Simulation summary

Within DFT (PBEsol), the band of the bend of OH bonded to Si (mixed with the Si-O stretch of OH bonded to Si; motion of the slab's own bonds; 3 modes per cell) at the reacting site after the step O-SiMe3* + HfCl4 → O-HfCl3* + SiMe3Cl (earlier: SiMe3(NMe2) binds at O-H and loses NMe2 as HNMe2) on SiO2(101) (α-cristobalite, 4.9 single silanols/nm²) (1.6 nm² surface cell) (remark: such values missed their lab check in r2SCAN+rVV10; the product may have lower forms; less sure, as it couples to atoms that were held) is found to have a harmonic vibrational frequency (intensity-weighted average) of 858 cm^-1.
Within rev-vdW-DF2, the band of the C-H stretch of CH3 bonded to N (one mode per cell) at the reacting site after the step N-Hf(NH2)(NEtMe)2* + NH3 → N-Hf(NH2)2(NEtMe)* + HNEtMe (earlier: Hf(NEtMe)4 binds at N-H and loses NEtMe as HNEtMe, then NH3 replaces the grafted group's NEtMe with NH2, releasing HNEtMe) on β-Si3N4(0001) with surface densities of 6.0 nm⁻² for NH2 and 6.0 nm⁻² for NH (1.5 nm² surface cell) (remark: such values missed their lab check in r2SCAN+rVV10; the product may have lower forms) is found to have a band position (harmonic approximation) of 2868 cm^-1.
Within HSE06 at r2SCAN's lattice, the Sc-H pair (Sc_Hf–H_i) in o-hafnium oxide (No. 29) (charge 0, C1 symmetry, local vibrational mode: the highest of 3, mainly a stretch of O-H) is found to have a harmonic wavenumber ν̃ of 3694 cm^-1.
The band of the C-C stretch of CH bonded to two C and Hf (mixed with the bend of CH bonded to two C and Hf; the higher in wavenumber of 2 such; 2 modes per cell) at the reacting site after the step HfCp(NMe2)3 → Hf(C5H5)(NMe2)2* + NMe2* on clean Si(100)-p(2×2) with buckled dimers (1.2 nm² surface cell) was studied in DFT (PBEsol) (remark: the product may have lower forms), where its harmonic vibrational frequency (intensity-weighted average) equals 1372 cm^-1.
The band of the C-H stretch of CH3 bonded to N (the 2nd highest in wavenumber of 3 such; one mode per cell) at the reacting site after the step SiMe3* → SiMe2* + Me* (earlier: SiMe3(NMe2) dissociates at its bond to NMe2) on clean Ru(0001) (1.0 nm² surface cell) was studied in DFT (PBEsol) (remark: such values missed their lab check in r2SCAN+rVV10; the product may have lower forms), where its band position (harmonic approximation) equals 2730 cm^-1.